HSE06 on r²SCAN geometries predicts that an O atom (bonded to 2 In and 1 Ga; 3.28 Å from the defect) at an O vacancy holding two H (charge 0; as two H on metals; the missing O was bonded to 2 Ga and 1 Zn; nearest metals Zn at 1.8 Å, Ga at 2.0 Å, Ga at 2.2 Å, In at 3.6 Å and Zn at 3.7 Å) in amorphous InGaZnO4 cooled from the melt at 270 K/ps (remark: such values missed their lab check; a learned potential made the glass; includes a lasting rearrangement of the glass) has a quadrupole coupling C_Q of ¹⁷O of 4.21 MHz.